| compound | system | theory | remark | d_min(Cl_ads···H_surf), nonbonded [angstrom] | maximum change in Mo–Cl bond length upon adsorption [angstrom] |
|---|---|---|---|---|---|
| MoCl5 adsorbed on α-cristobalite SiO2(101) with 4.9 Si-CH3 per nm² | coverage 0.61 per nm², intact | r2SCAN+rVV10 | at best metastable, as a reacted form is lower in r2SCAN+rVV10 | 2.79 | 0.072 |